Calculated properties

LaAgCdSb2 (space group P3m1), sheared by +1.5% between the [11-20] and [1-100] axes
functional: DFT-PBEsol
strain-induced change in total energy: 0.595 meV per atom
shearing stress: 0.462 GPa

BaAg3Ga (space group I4mm)
functional: r²SCAN+SOC
formation energy from the elements: -0.24 eV/atom

Pt2CuIn (space group Fm-3m)
functional: DFT-PBEsol
density of electronic states g(E) within roughly 0.2 eV on either side of the Fermi level: 0.446 states/eV per atom
Fermi-surface average of vF: 7.266 10⁵ m/s
isotropically averaged Drude plasma energy: 6.981 eV
bulk resistivity × MFP, directional mean: 8.427 10⁻¹⁶ Ω m²

Pd4Pt2Ge3 (space group Amm2)
functional: r²SCAN+rVV10
density of electronic states g(E) within roughly 0.4 eV on either side of the Fermi level: 0.225 states/eV per atom

D03 Fe3Ga (space group Fm-3m)
functional: HSE12s
density of electronic states g(E) within roughly 0.2 eV on either side of the Fermi level: 0.228 states/eV per atom
DOS spin polarization near EF: -10.53 %
largest atomic spin magnetic moment: 3.408 μ_B
observed: ordered moment = 2.18 μB (for Fe, 298 K, site D)

ZnCdAs2O7 (space group Cc)
functional: r²SCAN+rVV10
volume per atom: 12.7 Å3/atom

Nb4Al3 (space group P6/mmm)
functional: r²SCAN+SOC
volume per atom: 16.8 Å3/atom

MgZrCu4 (space group F-43m)
functional: MS-PBEl
density of electronic states g(E) within roughly 0.2 eV on either side of the Fermi level: 0.414 states/eV per atom

Sn3Si2C3 (space group Fmm2), in the unit cell of Ge3Si2C3
functional: r²SCAN+SOC
calculated band gap Eg: 0.00 eV

AgSiP (space group R3m)
functional: PBEsol on HSE06 bands + SOC
orientation-averaged mobility of holes at 300 K: 90.14 cm2/V·s
hole mobility in the ab plane at 300 K: 19.62 cm2/V·s
hole mobility parallel to c at T = 300 K: 231.2 cm2/V·s

Mg2Sb2S4BrCl (space group Cm)
functional: r²SCAN+D4
volume per atom: 22.8 Å3/atom

RbKH2I4 (space group I222)
functional: DFT-PBEsol
lowest optical phonon frequency at Γ (imaginary shown as negative): 23.19 1/cm
average high-frequency dielectric constant: 3.570
static refractive index n(0) averaged over directions: 1.889